Calculated properties

crystal; theory; remark; log10 of the permeation rate per pore in s⁻¹ from the gas at 1 bar and 25 °C; log10 of the permeation rate per pore in s⁻¹ from the gas at 1 bar and 400 °C
system of one HF molecule and an unsupported graphene layer with a benzene-like C6 unit cut out and each of the 6 rim atoms functionalized with one H; transition-state theory on RPBE-D3(0) on r²SCAN+rVV10 geometries; "not checked against measurements; rough, by a factor of ten or more; no tunnelling"; -7.5; -0.3